{"compound": "(010) CoFe surface", "space_group": "Amm2", "system": "slab thickness = 4.0 Å", "method": "GGA-PBE", "work function [eV]": 4.73}
{"compound": "Ag3Zn3Sn2", "space_group": "Pm", "system": "Al_Zn center (site 1 of 3), -0.5% biaxial strain in the (010) plane (indexed on the ordered cell), 8.33% Al doping", "method": "GGA-PBEsol", "lattice constant a [Å]": 5.566, "lattice constant b [Å]": 4.345, "lattice constant c [Å]": 6.093, "mean distance from the doped site to its 10 nearest neighbours [Å]": 2.853, "change in volume per atom [%]": 0.682}
{"compound": "(100) Ga2AlPAs2 surface", "space_group": "I-4m2", "system": "slab thickness = 4.0 Å", "method": "HSE06@PBE", "ionization potential [eV]": 5.84}
{"compound": "(11-20) CoPd surface", "space_group": "P-6m2", "system": "slab thickness = 5.3 Å", "method": "GGA-PBEsol", "magnetic moment [μB/atom]": 1.16}
{"compound": "(100) Sr2MoRuO6 surface", "space_group": "I4/m", "system": "slab thickness = 5.6 Å", "method": "GGA-PBE", "surface energy [J/m2]": 0.75}
{"compound": "zinc-blende InP", "space_group": "F-43m", "system": "(110) surface, 10.4 Å film", "method": "GGA-PBE", "electron affinity [eV]": 4.12, "measured": "electron affinity 4.38 eV (single crystal, (110) face, photoelectric threshold minus gap)"}
{"compound": "ordered PdGe0.5Si0.5", "space_group": "Pmn21", "method": "GGA-PBE", "density of states within about 0.2 eV of the Fermi level [states/eV per atom]": 0.260}
{"compound": "(010) ordered Hf0.5Ti0.5Si surface", "space_group": "P21/m", "system": "slab thickness = 3.7 Å", "method": "GGA-PBEsol", "mean distance to the nearest neighbour [Å]": 2.523, "distance between the film's outermost nuclei [Å]": 2.124, "shortest distance between two atoms [Å]": 2.399}
{"compound": "(001) rocksalt ScN surface", "space_group": "Fm-3m", "system": "slab thickness = 4.5 Å", "method": "GGA-PBEsol", "surface energy [J/m2]": 1.34}
{"compound": "WSeTe", "space_group": "P63mc", "system": "sheet, 2-layer stack", "method": "r²SCAN", "remark": "doubtful", "ionization potential [eV]": 5.49}
{"compound": "Ga3Al4P7", "space_group": "R3m", "system": "Zn_Ga center (site 3 of 3), 1/9 substitution", "method": "r²SCAN", "lattice constant a [Å]": 3.865, "lattice constant c [Å]": 66.26, "mean distance from the doped site to its 4 nearest neighbours [Å]": 2.366, "change in volume per atom [%]": -0.107}
{"compound": "YPdAl", "space_group": "P31m", "system": "Zn_Pd center (9-fold site), 1/9 substitution", "method": "GGA-PBEsol", "density of states within about 0.4 eV of the Fermi level [states/eV per atom]": 0.664}